compound  symmetry  functional  remark  result
GaB$_3$N$_2$As$_2$  Pmm2, No. 25  PBE0@PBE  -  theoretical smallest direct gap 2.617 eV
PbGaNb$_6$  Pm$\bar{3}$, No. 200  MACE-MPA-0 (machine-learned potential)  without LO-TO splitting  highest optical phonon frequency at Γ 133 cm-1